Compound; Symmetry; Method; Mean atomic volume [Å3/atom]
orthorhombic ordered Mg0.5Zn0.5SnAs2; No. 42; SevenNet-0 (machine-learned potential); 27